DFT results

formula, symmetry, case, method, remark, result, observed
La1 Li1 O7 P2, "I-4m2, no. 119", on the lattice of LiLaSb2O7, PW91, doubtful, DOS near E_F (about ±0.4 eV) 0.185 states/eV per atom, -
Ta4WHfC6, P3m1, -, r2SCAN+rVV10, -, DOS near E_F (about ±0.4 eV) 0.299 states/eV per atom, -
Hf1 Nb2 O8 Zr1, "C222, no. 21", -, PBE, doubtful, DOS near E_F (about ±0.4 eV) 0.509 states/eV per atom, -
Bi4 Nb2 Se1 Te5, "P3m1, no. 156", on the lattice of Bi4Sb2Te5Se, PBE, -, DOS near E_F (about ±0.4 eV) 0.903 states/eV per atom, -
C1 Cr4 Mo4 N7, "P3m1, no. 156", -, PBEsol, doubtful, DOS near E_F (about ±0.4 eV) 0.568 states/eV per atom, -
FeCo2S4, Fd-3m, -, optB86b-vdW, -, DOS near E_F (about ±0.4 eV) 0.678 states/eV per atom, -
Co1 Ga3, "P42/mnm, no. 136", -2% uniaxial strain along [100], PBE, -, "DOS near E_F (about ±0.4 eV) 0.391 states/eV per atom; elastic strain energy 3.392 meV/atom; σ (uniaxial, tension positive) -3.353 GPa", -
Hf1 N2 Zr1, "P-3m1, no. 164", -, AM05, -, DOS near E_F (about ±0.4 eV) 0.319 states/eV per atom, -
P1 W3, "I-42m, no. 121", -, r2SCAN, -, DOS near E_F (about ±0.4 eV) 0.574 states/eV per atom, -
As7 Co9 Mg5, "P-6, no. 174", on the lattice of Mg5Co9P7, PBE, -, DOS near E_F (about ±0.4 eV) 0.634 states/eV per atom, -
MgCo6Ge6, P6/mmm, +3.6% uniaxial strain along [11-20], r2SCAN, -, "DOS near E_F (about ±0.4 eV) 0.472 states/eV per atom; elastic strain energy 12.43 meV/atom; σ (uniaxial, tension positive) 8.570 GPa", -
Si2 Ta1 Zr1, "Pmc21, no. 26", -, LAK, -, DOS near E_F (about ±0.4 eV) 0.400 states/eV per atom, -
NiAs-type CrSb, -, -, MS2, -, DOS near E_F (about ±0.4 eV) 0.509 states/eV per atom; DOS spin polarization near E_F 37.13 %; largest local magnetic moment (spin contribution) 2.979 μ_B, "ordered moment 2.7 μB (for Cr, 298 K, neutron diffraction)"
Br1 N1 Ta1, "P3m1, no. 156", at 1.5 GPa, PBE+D3(BJ), -, DOS near E_F (about ±0.4 eV) 0.415 states/eV per atom, -
Mo1 Re1 S8 W2, "Cm, no. 8", -, PBE+D3(BJ), -, DOS near E_F (about ±0.4 eV) 0.232 states/eV per atom, -
Al5 Cu1, "R-3c, no. 167", -, PBEsol, doubtful, DOS near E_F (about ±0.4 eV) 0.438 states/eV per atom, -